Computed values

Compound & Space group & System & Method & Remark & Result \\
\hline
GdCaSeS & P4mm & - & r2SCAN & not the ground state & density of states N(E) averaged over approximately E$_F$ ± 0.2 eV 0.363 states/eV per atom; spin polarisation in the vicinity of the Fermi level -17.09 %; G$_H$ 45.93 GPa; Young's modulus E in the Hill approximation 113.3 GPa; C$_{11}$ 126.5 GPa; C$_{12}$ 66.98 GPa \\
NbSi$_2$C$_3$ & P3m1 & at p = 3 GPa & PBEsol & - & volume per atom 11.3 Å³/atom \\
MnFe2Pb3 & Cmmm & - & PET-OMat-S (machine-learned potential) & - & lowest q = 0 optical phonon frequency ν$_{opt}$ (minus sign if imaginary) 27.78 cm^-1 \\
Pb1 Si1 Tm3 & Pm-3m & - & r2SCAN & - & volume per atom 30.7 Å³/atom \\